Computed values

[r2SCAN meta-GGA] Ag1 Ir3 Sc4 (No. 123): bulk modulus = 139 GPa
[r2SCAN meta-GGA] Mg2 Y1 Zn2 (No. 139): plasma frequency = 6.20 eV, rms Fermi velocity = 7.53 ×10⁵ m/s, resistivity times mean free path = 9.95 ×10⁻¹⁶ Ω m², lowest plasma frequency = 5.54 eV, highest plasma frequency = 6.51 eV, resistivity times mean free path along best axis = 9.11 ×10⁻¹⁶ Ω m²
[r2SCAN+rVV10 shifted to the HSE06 gap] GdFeO3-type BaZrS3: calculated onset above band gap = 0.09 eV, onset of direct absorption at 10 per μm = 2.23 eV, direct absorption at 589 nm = 5.6 per μm, efficiency of an ideal solar cell 0.5 μm thick by direct absorption = 23.9 %
[r2SCAN+U] K1 O14 P4 V2 (No. 2): mean Bader basin volume (K) = 19.9 Å³, mean Bader basin volume (V) = 7.2 Å³, mean Bader basin volume (P) = 2.8 Å³, mean Bader basin volume (O) = 15.6 Å³